Simulation summary

1. bare (110) face of RuAl, surface Ru atom (bonded to 6 Al and 4 Ru, and to Cl and Mo of the adsorbate; 0.3 Å above the adsorbate-free surface's top heavy atom) beside reacted MoO2Cl2 (split into Cl2MoO (on Al and Ru) and O (on Al and Ru)), coverage 1.00 per nm²: r2SCAN ΔSCF on r2SCAN+rVV10 geometries (remark: its lab check passed, but had no case like this; other products may be lower) core-level Ru 3d5/2 binding-energy shift (relative to the substrate's own line) 0.50 eV, initial-state part of the Ru 3d5/2 shift (relative to the substrate's own line) 0.57 eV, final-state (screening) part of the Ru 3d5/2 shift (relative to the substrate's own line) -0.07 eV